First-principles data

1. amorphous gallium zinc oxide with an atomic Ga:Zn ratio of 2:1, Zn atom (bonded to 4 O; 3.50 Å from the defect) at interstitial H (charge -1; as a hydroxyl; nearest metals Ga at 2.5 Å, Zn at 2.6 Å, Ga at 2.7 Å, Zn at 2.7 Å and Zn at 2.9 Å): r²SCAN (remark: not checked against measurements; a learned potential made the glass; metals trap two of the electrons; includes a lasting rearrangement of the glass; without the cell's charged background, about 0.2 eV higher per unit of positive charge; with the core hole its sign may differ) Zn 1s binding energy shift without final-state effects, relative to the Zn average in the defect-free film -0.29 eV, defect-induced initial-state shift in the Zn 1s binding energy of the same atom -0.04 eV